## V_O complex with 2 N replacing 2 neighboring O, near the a-HfO<sub>2</sub>/a-InGa<sub>3</sub>Zn<sub>2</sub>O<sub>8</sub> interface, 0.7 Å into the amorphous InGa3Zn2O8 from interface 1
r2SCAN results
remark: one site in one model; a nearby site is lower; a lower state of another sort isn't counted; a lower structure may be missing; involves a charge at which two N have bonded as N2 or its anion; the defect moves or rebonds away from this site; includes a wider rearrangement of the stack; not checked against measurements
reaction energy for passivation with N<sub>2</sub> and O<sub>2</sub> molecules as sources and sinks of atoms (negative if exothermic), E<sub>F</sub> at mid-gap of amorphous InGa<sub>3</sub>Zn<sub>2</sub>O<sub>8</sub>: 4.30 eV